Q: What does DFT-LDA give for Ga3Te2Se (space group C2/m, monoclinic)?
A: The formation energy per atom is -0.4 eV atom⁻¹.

Q: What does PBE+D3(BJ) give for Mg incorporated on the Al sublattice (site 2 of 3) in AlBN2 (space group Cm, monoclinic) (1-in-9 replacement)?
A: The a-axis lattice constant is 9.393 Å, the b lattice parameter is 2.786 Å, the lattice parameter c is 8.211 Å, the average of the 4 shortest interatomic distances from the doping site is 2.012 Å and the volumetric strain based on volume per atom is 0.711 %.